Computed values

- In₃GaAl₂As₆ (P3m1, no. 156): AM05 (remark: doubtful: it includes the strain energy of another functional's geometry) formation energy -0.27 eV/atom
- Ba₂SrSiCl₂ (Immm, no. 71): r²SCAN+rVV10 calculated band gap 0.00 eV
- ZnAg2SiTe4 (I-42m): PBEsol0 calculated band gap 1.48 eV
- Sc₃InBi₂O₄ (Amm2, no. 38): r2SCAN formation energy -2.34 eV/atom
- NbCo₂Zn (Fm3̄m, no. 225), (001)-plane biaxial strain: +2.4%: HSE06 calculated band gap 0.00 eV
- Ti₂WMoS₂Se₆ (Pmm2, no. 25), (010)-plane biaxial strain: +1%: HISS+SOC calculated band gap 0.00 eV
- La₂PtNiB₂N₂ (P4̄m2, no. 115): r2SCAN formation energy -1.17 eV/atom
- beta-NiMn, uniaxial [001] strain of +3%: MEAM (force field) energy relative to the unstrained cell -5.303 meV/atom, uniaxial stress, positive in tension -5.380 GPa
- ZrGeS₂Se₂ (P3̄m1, no. 164): r²SCAN+rVV10 lowest optical phonon at the zone centre (negative if imaginary) 25.17 cm⁻¹
- Rb₅CuSb₂ (R3̄m, no. 166): GW (G₀W₀@PBE) calculated band gap 1.36 eV
- tetragonal PbTiO3 (P4mm), +1% biaxial strain in the (100) plane: HSE06 calculated band gap 3.09 eV
- Sn2Cd2STe2Se (Pm): r²SCAN+rVV10 calculated band gap 0.00 eV
- Li₃TaSe₂Te₂ (Cmm2, no. 35): LDA (remark: doubtful) mean electron effective mass 1.36 m_e
- Ca₂PtAuP₂ (P6̄m2, no. 187), (001)-plane biaxial strain: +4.5%: r2SCAN (remark: without LO-TO splitting) highest zone-center phonon frequency 298 cm-1
- CaVO₂H (P4/mmm, no. 123): HSE06 (remark: not the ground state; doubtful; without LO-TO splitting) highest zone-center phonon frequency 1690 cm-1
- Ca₃La₂ (R3̄m, no. 166), pressure: 2 GPa: r2SCAN (remark: without LO-TO splitting) highest zone-center phonon frequency 170 cm-1